monoclinic BaCO3 in P2_1/m by WC -> formation energy per atom -2.32 eV atom⁻¹ [expt.: BaCO3 (witherite, Pnma): formation enthalpy = -1219 kJ/mol, or -2.527 eV/atom (298 K)]
Sn2SiC in P3m1, -1% uniaxial strain along [0001] by mBEEF -> DOS near EF (about ±0.2 eV) 0.100 states/eV per atom, E_strained − E_unstrained 1.548 meV per atom, σ (uniaxial, tension positive) -1.961 GPa
tetragonal NaMnSb in P4/nmm, [100] axis strained uniaxially by -0.5% by LDA -> magnetic moment per atom 0.00 μB/atom
monoclinic Mg5CdO6 in P2/m by M06 -> calculated band gap 5.39 eV
tetragonal NbRuIr2 in P4/mmm by PBEsol -> product of resistivity and electron mean free path, averaged over directions 7.587 10⁻¹⁶ Ω m², ρλ figure of merit for basal-plane transport 8.095 10⁻¹⁶ Ω m², product of resistivity and electron mean free path along the c direction 6.741 10⁻¹⁶ Ω m², VRH Poisson's ratio 0.256, isotropic aggregate VP 5.951 km/s, S-wave velocity of the polycrystalline material 3.406 km/s
trigonal Ta2WMoP4 in P3m1 by PBEsol+DMFT -> calculated band gap 0.00 eV
MoTa2VC3 in R3m by r2SCAN -> DOS near EF (about ±0.2 eV) 0.438 states/eV per atom
Ba2TaSnO6 in P4/mmm by TM -> cell volume per atom 14.6 Å³ per atom
Sc2InGaN4 in P4mm by r2SCAN -> calculated band gap 0.74 eV
zinc-blende GaN in F-43m, +3% uniaxial strain along [111], other dimensions held by PET-OMat-S (machine-learned potential) -> E_strained − E_unstrained 11.18 meV per atom, σ (uniaxial, tension positive) 10.09 GPa
rhombohedral SrThCl6 in R-3, strained +2.25% in shear between [11-20] and [0001] by PBEsol+SOC -> calculated band gap 4.48 eV
rhombohedral BaSrTe2 in R3m by PBEsol -> B0 33 GPa